DFT results

formula	symmetry	case	method	remark	result
BiNb4Sb3Zr4	Amm2	-	PET-OMat-S (machine-learned potential)	-	largest normal-mode wavenumber at the simulation cell's Brillouin-zone center 248.3 cm-1; energy of mixing ΔE_mix (reference states: ZrNbSb and ZrNbBi, both in space group I4/mmm) 7.475 meV per atom
HfS2	R-3m	-	HSE06+D3	-	calculated minimum direct energy gap 2.832 eV
Co4Sc5Sn(110)	P4/mmm	6.5 Å slab	HSE06	-	calculated bandgap energy 0.00 eV
Al3Ga5S4Se4	P3m1	antimony substituting for sulfur (site 1 of 4), substitution level 1/12	HSE06+D3(BJ)	-	calculated largest energy gap near the Fermi level 0.640 eV; calculated ε(lowest unoccupied) − ε(highest occupied) 0.172 eV; max. atomic spin moment ms 0.210 Bohr magnetons
Cu3S4Sb	Pmn21	lead substituting for copper (site 1 of 2), substitution level 1/12	HSE06	-	ΔE_sub 1.31 eV
Ti2IrRh5	I4/mmm	-	PBEsol	-	heat of formation -0.66 eV/atom
CsBiSTe	R3m	-	HSE06	doubtful	hole effective mass (harmonic mean over directions) 0.656 m_e
V2Ir3Al	P4/mmm	Ga substituting for Al, 1 in 4	MACE-MPA-0 (machine-learned potential)	-	ΔE_sub 0.94 eV
Sb3Te2	R-3m	-	PET-OMat-S (machine-learned potential)	doubtful: it relaxed to a cell whose proportions differ from the given one's by over 8%; without LO-TO splitting	highest phonon wavenumber at q = 0 (without LO–TO splitting) 154 cm-1
NaRbS	P4/nmm	platinum substituting for sodium, substitution level 1/8	N12	-	calculated largest energy gap near the Fermi level 1.778 eV; calculated ε(lowest unoccupied) − ε(highest occupied) 0.118 eV
ScVO4	P2/c	neutral V vacancy, 48-atom cell, from the pure elements	r2SCAN+D3(BJ)	-	ΔEf 15.84 eV
B2Os3Zr	P6/mmm	-	MACE-MPA-0 (machine-learned potential)	-	G_VRH 98.77 GPa; Young's modulus (Voigt–Reuss–Hill average) 263.4 GPa; C11 379.7 GPa; C12 274.4 GPa; C13 143.4 GPa; C33 487.9 GPa